LAK on r²SCAN geometries run on MgZnO2(Pmc21):In_Zn 12.5%, 2.6×10²¹ cm⁻³, periodically doped ordered alloy, neutral impurities, r2SCAN cell parameters from before doping, excluding SOC (remark: the same calculation in HSE06 missed its lab check) finished: computed bandgap shift of the undoped host with the same number of added electrons and a uniform compensating background = -0.029 eV, optical band gap widening (undoped host, same electron concentration, jellium background) = 1.556 eV, conductivity effective mass of the undoped host with an equal electron concentration in jellium = 0.595 m0, unscreened ħω_p (undoped host, same electron count, jellium background) = 2.48 eV
LAK on r²SCAN geometries run on Zn2SnO4 (P4122) with substitutional Mo_Zn on 3.12% of Zn sites, 7.7×10²⁰ /cm³, dopants: neutral and periodic, site neighbors: 6 O, lattice: undoped r2SCAN, SOC: off (remark: the same calculation in HSE06 missed its lab check) finished: computed bandgap shift of the undoped host with the same number of added electrons and a uniform compensating background = -0.004 eV, optical band gap widening (undoped host, same electron concentration, jellium background) = 0.940 eV, conductivity effective mass of the undoped host with an equal electron concentration in jellium = 0.399 m0, unscreened ħω_p (undoped host, same electron count, jellium background) = 1.63 eV